DFT results

According to Boltzmann equation in the hybrid HSE06, holmium oxysulfide in P-3m1 (temperature: 300) has an average lattice thermal conductivity at 300 K from the Boltzmann transport equation (HSE06) of 14.65 W m⁻¹ K⁻¹, a lowest principal lattice thermal conductivity (LTC) at 300 K from an HSE06 phonon BTE calculation of 10.92 W m⁻¹ K⁻¹, a ratio of κL along the most conductive direction to that along the least conductive at 300 K (Boltzmann transport, HSE06) of 1.51, a mean relative phonon linewidth at 300 K (BTE, HSE06) of 1.13 % and an off-diagonal share of the lattice thermal conductivity at 300 K in an HSE06 BTE calculation of 0.64 %.
According to Boltzmann equation in the hybrid HSE06, Ag2MgSiTe4 in I-42m (temperature: 300) has an average lattice thermal conductivity at 300 K from the Boltzmann transport equation (HSE06) of 1.39 W m⁻¹ K⁻¹, a lowest principal lattice thermal conductivity (LTC) at 300 K from an HSE06 phonon BTE calculation of 1.18 W m⁻¹ K⁻¹, a ratio of κL along the most conductive direction to that along the least conductive at 300 K (Boltzmann transport, HSE06) of 1.27, a mean relative phonon linewidth at 300 K (BTE, HSE06) of 3.22 % and an off-diagonal share of the lattice thermal conductivity at 300 K in an HSE06 BTE calculation of 6.41 %.
According to Boltzmann equation in the hybrid HSE06, BiAlTeO6 in P312 (temperature: 300) has an average lattice thermal conductivity at 300 K from the Boltzmann transport equation (HSE06) of 6.02 W m⁻¹ K⁻¹, a lowest principal lattice thermal conductivity (LTC) at 300 K from an HSE06 phonon BTE calculation of 4.84 W m⁻¹ K⁻¹, a ratio of κL along the most conductive direction to that along the least conductive at 300 K (Boltzmann transport, HSE06) of 1.37, a mean relative phonon linewidth at 300 K (BTE, HSE06) of 1.31 % and an off-diagonal share of the lattice thermal conductivity at 300 K in an HSE06 BTE calculation of 3.58 %.
At the Boltzmann equation in the hybrid HSE06 level, Mg2HgZnS4 in I-42m (temperature: 300) shows an average lattice thermal conductivity at 300 K from the Boltzmann transport equation (HSE06) of 4.93 W m⁻¹ K⁻¹, a lowest principal lattice thermal conductivity (LTC) at 300 K from an HSE06 phonon BTE calculation of 3.70 W m⁻¹ K⁻¹, a ratio of κL along the most conductive direction to that along the least conductive at 300 K (Boltzmann transport, HSE06) of 1.50, a mean relative phonon linewidth at 300 K (BTE, HSE06) of 1.80 % and an off-diagonal share of the lattice thermal conductivity at 300 K in an HSE06 BTE calculation of 3.00 %.
At the Boltzmann equation in the hybrid HSE06 level, CuCdAlTe3 in Cm (temperature: 300) shows an average lattice thermal conductivity at 300 K from the Boltzmann transport equation (HSE06) of 5.15 W m⁻¹ K⁻¹, a lowest principal lattice thermal conductivity (LTC) at 300 K from an HSE06 phonon BTE calculation of 4.76 W m⁻¹ K⁻¹, a ratio of κL along the most conductive direction to that along the least conductive at 300 K (Boltzmann transport, HSE06) of 1.22, a mean relative phonon linewidth at 300 K (BTE, HSE06) of 1.54 % and an off-diagonal share of the lattice thermal conductivity at 300 K in an HSE06 BTE calculation of 1.05 %.
At the Boltzmann equation in the hybrid HSE06 level, magnesium orthovanadate in Cmce (temperature: 300) shows an average lattice thermal conductivity at 300 K from the Boltzmann transport equation (HSE06) of 7.75 W m⁻¹ K⁻¹, a lowest principal lattice thermal conductivity (LTC) at 300 K from an HSE06 phonon BTE calculation of 7.21 W m⁻¹ K⁻¹, a ratio of κL along the most conductive direction to that along the least conductive at 300 K (Boltzmann transport, HSE06) of 1.21, a mean relative phonon linewidth at 300 K (BTE, HSE06) of 1.70 % and an off-diagonal share of the lattice thermal conductivity at 300 K in an HSE06 BTE calculation of 8.42 %.
According to Boltzmann equation in the hybrid HSE06, lithium metaarsenate in C2/c (temperature: 300) (remark: relaxed again to a volume 8% larger than its try's) has an average lattice thermal conductivity at 300 K from the Boltzmann transport equation (HSE06) of 4.41 W m⁻¹ K⁻¹, a lowest principal lattice thermal conductivity (LTC) at 300 K from an HSE06 phonon BTE calculation of 3.28 W m⁻¹ K⁻¹, a ratio of κL along the most conductive direction to that along the least conductive at 300 K (Boltzmann transport, HSE06) of 1.97, a mean relative phonon linewidth at 300 K (BTE, HSE06) of 2.77 % and an off-diagonal share of the lattice thermal conductivity at 300 K in an HSE06 BTE calculation of 11.78 %.
At the Boltzmann equation in the hybrid HSE06 level, MgHg2CdS4 in I-42m (temperature: 300) shows an average lattice thermal conductivity at 300 K from the Boltzmann transport equation (HSE06) of 1.87 W m⁻¹ K⁻¹, a lowest principal lattice thermal conductivity (LTC) at 300 K from an HSE06 phonon BTE calculation of 1.46 W m⁻¹ K⁻¹, a ratio of κL along the most conductive direction to that along the least conductive at 300 K (Boltzmann transport, HSE06) of 1.43, a mean relative phonon linewidth at 300 K (BTE, HSE06) of 2.61 % and an off-diagonal share of the lattice thermal conductivity at 300 K in an HSE06 BTE calculation of 6.14 %.